Computed values

Crystal  System  Theory  Remark  Average anion displacement during polarization switching, measured against the cations [Å]  Mean effective charge of an anion over its switching displacement [e]
polar Pca2₁ phase of Hf<sub>0.25</sub>Zr<sub>0.75</sub>O<sub>2</sub> with 12.5 cat.% Ga and compensating vacancies on 3.12% of O sites  stress-free, one quasi-random Zr21Hf7Ga4O62 cell, uniform polarization reversal with oxygen crossing the cation planes, through Pbcm  r²SCAN+rVV10  the polar phase is strongly distorted; includes an atom's hop to another site  0.825  -2.01